crystal & symmetry & case & method & remark & result \\
\hline
SnSi6C2Ge5 & P1 & P substituting for Ge (site 1 of 5), 1 in 10 & MACE-MPA-0 (machine-learned potential) & doubtful: it relaxed to a cell whose proportions differ from the given one's by over 8% & energy of substitution -0.44 eV \\
Mo2Cr3C2 & C2/m & - & DFT-PBEsol & - & near-Fermi-level density of states (DOS, window half-width ≈ 0.4 eV) 0.692 states/eV per atom; arithmetic mean of the Voigt and Reuss shear moduli 160.0 GPa; Young's modulus E in the Hill approximation 412.8 GPa; VRH Poisson's ratio 0.290; polycrystalline longitudinal sound velocity 7.933 km/s; speed of sound (shear waves, polycrystal) 4.316 km/s \\
ScCu6O8 & Fm-3m & neutral copper interstitial, 60-atom cell & DFT (LDA) & - & near-Fermi-level density of states (DOS, window half-width ≈ 0.4 eV) 0.433 states/eV per atom \\
IrCo2AgAl4 & R-3m & (11-20) surface, 6.3 Å film & DFT-PBEsol & - & γ_surf 1.69 J m-2 \\
Ta5WRu4 & P4/mmm & (101) face, 9.4 Å film & DFT-r2SCAN & - & work function φ 4.35 eV \\
wolframite-type NiMoO4 & P2/c & Pb substituting for Ni, 1 in 4 & DFT-r2SCAN & not the ground state & unit cell dimension a 4.743 angstrom; b 5.747 angstrom; c-axis lattice parameter 5.020 angstrom; average distance from the dopant site to its 6 nearest neighbors 2.378 angstrom; ΔV_atom/V_atom 8.706 % \\
U2Co2Al & P4/mbm & (100) face, 14.0 Å film & DFT (LDA) & - & near-Fermi-level density of states (DOS, window half-width ≈ 0.2 eV) 1.878 states/eV per atom; spin polarisation in the vicinity of the Fermi level 34.03 %; max. atomic spin moment m_s 1.818 Bohr magnetons \\
Fe2Co3Ga & P-3m1 & (10-10) face, 3.4 Å film & DFT-r2SCAN & - & near-Fermi-level density of states (DOS, window half-width ≈ 0.2 eV) 0.478 states/eV per atom; spin polarisation in the vicinity of the Fermi level -40.80 %; max. atomic spin moment m_s 3.164 Bohr magnetons \\
TaNi5 & F-43m & neutral nickel vacancy (16-fold site), 24-atom cell & DFT (LDA) & - & near-Fermi-level density of states (DOS, window half-width ≈ 0.4 eV) 0.891 states/eV per atom \\
lithium hexafluorovanadate(III) (Li3VF6) & C2/c & neutral vanadium antisite on the lithium site (site 5 of 5), 60-atom cell, from the pure elements & r2SCAN+rVV10 & - & formation energy E_f 1.91 eV \\
BaCu2In & P6_3/mmc & - & DFT (LDA) & without LO-TO splitting & highest-frequency Γ mode without LO–TO splitting 216 cm^-1 \\
Ag4In5 & C2/m & (100) face, 10.0 Å film & DFT-PBEsol & - & mean NN distance 2.871 angstrom; height difference between the highest and lowest nuclei in the film 10.02 angstrom; min. internuclear distance 2.786 angstrom \\